When HfZr2Ni4Ge4 (Immm) (+1% uniaxial strain along [100]) is calculated with PBEsol, the density of states within about 0.4 eV of the Fermi level is 0.435 states/eV per atom, the energy relative to the unstrained cell is 1.032 meV/atom and the uniaxial stress, positive in tension is 2.240 GPa.